Calculated properties

r2SCAN+U predicts that Cu2 Ni1 O5 Te1 (C2/m, no. 12) has a calculated band gap of 0.60 eV. r2SCAN+U gives Li4 Nb2 Ni3 O16 Pd3 (C2/m, no. 12) a calculated band gap of 0.69 eV.